Calculated properties

compound	space group	case	functional	result
MgGa2HfO6	R3	-	HSE	calculated smallest direct gap 5.475 eV
ZnY2O4	Cmcm	-	GGA-PBEsol	lowest optical phonon at the zone centre (negative if imaginary) -97.75 cm⁻¹; mean electronic relative permittivity 4.807; long-wavelength refractive index (mean over directions) 2.192
CsInMo2O8	P-3m1	using the RbInMo2O8 cell parameters	DD-RSH-CAM	calculated band gap 8.31 eV
GaBP2	P-4m2	external pressure of 2 GPa	evGW0@r²SCAN	calculated band gap 1.38 eV